wurtzite AlN with Be on 8.33% of the cation sites and O on 8.33% of the anion sites, stress-free, one quasi-random Al44Be4N44O4 cell by DFT (r2SCAN) => static dielectric tensor component ε_11 = ε_22 at constant strain (3 ∥ c) 7.84, ε_∥(0) for E ∥ c at fixed strain 9.13
Ga/F co-doped BaTiO3 perovskite (1 Ga replacing Ti and 1 F replacing O per 8 f.u.), lowest arrangement found, stress-free, space group Cm, pseudocubic axes a ≤ b ≤ c, single domain at 0 K and fixed strain by r²SCAN+rVV10 with PBEsol's Born charges and ε∞ (remark: this method missed its lab check; functionals disagree over twofold along one direction; the cell is polar, so this may be a frozen ferroelectric's response) => lowest principal value of the static dielectric constant κ 24.7, middle eigenvalue of the static dielectric tensor 94.7, largest principal zero-frequency dielectric constant 122
ZrO2(001) thin-film capacitor (monoclinic P21/c phase, Ru(0001) electrodes, short-circuited), 8 cation planes thick, clamped to the polar phase's lattice, twofold axis a along the polar phase's long axis, hcp Ru strained to fit the film, abrupt single-domain model, at the wider of its two interfaces by r²SCAN+rVV10 (remark: not checked against measurements; the electrode is strained by up to 5.5%) => number of contacts per unit area between film O and electrode Ru atoms 11.3 per nm², shortest O(film)–Ru(electrode) distance 2.11 Å, mean contact distance d(O_film–Ru_electrode) 2.18 Å, number of contacts per unit area between film Zr and electrode Ru atoms 26.3 per nm², shortest Zr(film)–Ru(electrode) distance 2.89 Å, mean contact distance d(Zr_film–Ru_electrode) 3.32 Å
amorphous InGaZnO4 surface at a coverage of 6.9 OH per nm², surface Zn atom (bonded to 3 O, and to Cl of the adsorbate; 3.3 Å below the adsorbate-free surface's top heavy atom) beside reacted GaCl3 (split into Cl2Ga (on O) and Cl (on Zn)), coverage 0.86 per nm² by r²SCAN ΔSCF on r²SCAN+rVV10 geometries (remark: its lab check passed, but had no case like this; one small patch, and a learned potential made the glass; the surface is metastable, as it has a lower form; other products may be lower) => Zn 2p3/2 CLS relative to the substrate component 0.26 eV, initial-state contribution to the Zn 2p3/2 core-level shift relative to the substrate peak 0.22 eV, Zn 2p3/2 final-state shift vs. the substrate line 0.04 eV
NH2NH* → NH2* + NH* on the Mo/N-terminated β-Mo2N(001) surface by harmonic transition-state theory on RPBE//rev-vdW-DF2 => log10 k_fwd (s⁻¹) at 200 °C 8.2, log10 k_fwd (s⁻¹) at 300 °C 9.1, log10 k_fwd (s⁻¹) at 400 °C 9.8, log10(k_rev/s⁻¹) at 300 °C, per site at unit coverages -7.6
trigonal Ta2C [No. 164], W diffusion via vacancies, on Ta's site, paired with a vacancy of Ta by HSE06 on r²SCAN geometries (remark: not checked against measurements; a hybrid on so coarse a k-mesh is unreliable in a metal; activation energies built on it missed their lab check) => migration energy in the (001) plane 4.20 eV, highest transition-state energy among the impurity hops, referenced to the ground-state impurity–vacancy complex 4.20 eV
gas-phase dissociative ionization e⁻ + Ru(EtCp)Me(CO)2 → RuMe(CO)2⁺ + EtCp + 2 e⁻ by PBE0-D3(BJ)//ωB97X-D3(BJ) (remark: not checked against measurements) => thermochemical onset at 0 K 11.30 eV
acetic acid adsorbed on bare hexagonal La2O3(0001), coverage 0.83 per nm², intact by ωB97M-V//r²SCAN+rVV10 (remark: at best metastable, as a reacted form is lower in r2SCAN+rVV10) => adsorption energy, negative when adsorption is favourable -1.08 eV
lone NH3 molecule on substrate-free graphene with a C6 ring vacancy whose 6 perimeter carbon sites are occupied by nitrogen, at the transition state for passing through by r²SCAN+rVV10 => ω_max of the guest (harmonic, fixed sheet) 3674 cm⁻¹, 2nd highest harmonic wavenumber of the guest with the sheet frozen 3668 cm⁻¹, harmonic frequency of the adsorbate's 3rd highest mode (substrate held fixed) 3424 cm⁻¹, ω_harm of the guest (frozen membrane, 4th highest mode) 1566 cm⁻¹, ω_harm of the guest (frozen membrane, 5th highest mode) 1562 cm⁻¹, ω_harm of the guest (frozen membrane, 6th highest mode) 606 cm⁻¹
aqueous conversion of [Cu(C2H3O2)(OH)(H2O)3] (square pyramidal, doublet, ligand bound by 1 carboxyl O) to [Cu(C2H3O2)(OH)(H2O)2] (square planar, doublet, ligand bound by 1 carboxyl O), balanced by liquid water; ligand, in any protonation state: acetate by PBE0-D3(BJ)/SMD//B3LYP-D4 with no outer waters (remark: not checked against measurements) => standard Gibbs free energy change at 25 °C -0.2 kJ/mol
α-cristobalite SiO2(101) with 4.9 NH2/nm², reaction N-H* + AlCl3 → N-AlCl2* + HCl (first ligand exchange), 1.63 nm² cell by r²SCAN+rVV10 (remark: this method missed its lab check on barriers; a higher saddle may lie on the way; the surface is metastable, as it has a lower form) => activation energy with respect to the adsorbed reactant 1.11 eV, apparent barrier referenced to separated reactants -1.23 eV, barrier for the back reaction of the adsorbed products 0.19 eV, overall energy barrier including desorption (largest rise from any state to a later one) 1.43 eV
rutile SnO2 [P42/mnm], In on Sn's site, charge -1, no free-carrier scattering, 1e20 defects/cm³ by r²SCAN + T-matrix and Boltzmann transport (remark: this method missed its lab check on dopants that give free carriers) => mean phonon-defect scattering rate τ⁻¹ at 1.5 THz from the mass perturbation V_M alone 0.00094 ns⁻¹, mean phonon-defect scattering rate τ⁻¹ at 2 THz from the mass perturbation V_M alone 0.0035 ns⁻¹, mean phonon-defect scattering rate τ⁻¹ at 3 THz from the mass perturbation V_M alone 0.034 ns⁻¹, mean phonon-defect scattering rate τ⁻¹ at 4 THz from the mass perturbation V_M alone 0.16 ns⁻¹, mean phonon-defect scattering rate τ⁻¹ at 6 THz from the mass perturbation V_M alone 0.18 ns⁻¹, mean phonon-defect scattering rate τ⁻¹ at 8 THz from the mass perturbation V_M alone 0.11 ns⁻¹
gas-phase dissociation GaMe3(CO) → GaMe3 + CO by CCSD(T)//ωB97X-D3(BJ) (remark: not checked against measurements) => energy required to break the bond at T = 0 K 0.17 eV
N/Ta(110) penetration TS, 1.6 N atoms/nm², between its most stable site up to 2.15 Å deep and that 2.15 to 4.3 Å deep by rev-vdW-DF2 => N height above the topmost atoms of the clean surface -2.81 Å, minimum N–Ta interatomic distance 1.99 Å, AIM atomic charge q_N -1.55 e
In-Ga-Zn oxide (amorphous, 2:2:1 metal atomic ratio), Ga atom (neighbours O at 1.88, 1.88, 1.88, 2.05 and 2.10 Å; nearest metal Zn at 2.95 Å), defect-free, quenched sample 2 by HSE06 ΔSCF on r²SCAN geometries (remark: not checked against measurements; a learned potential made the glass) => Ga 2p core-level shift (CLS) from the mean Ga binding energy in the pristine film 0.05 eV
Si(OEt)4 adsorbed on fluorinated monoclinic HfO2(-111), with 18.3 F per nm², coverage 0.76 per nm², intact by ωB97M-V//r²SCAN+rVV10 (remark: not checked against measurements; the surface is metastable, as it has a lower form; a bond of the surface opens) => adsorption energy, negative when adsorption is favourable -1.83 eV